Mg3Zn3S2Se2Te2 [P1] / r²SCANh (remark: doubtful: it includes the strain energy of another functional's geometry) / ΔH_mix relative to Zn3SSeTe (Cm) and Mg3SSeTe (Cm): 30.95 meV/atom
Mg5ZnS2Se2Te2 [P1] / HSE06 (remark: doubtful: it includes the strain energy of another functional's geometry) / ΔH_mix relative to Zn3SSeTe (Cm) and Mg3SSeTe (Cm): 13.06 meV/atom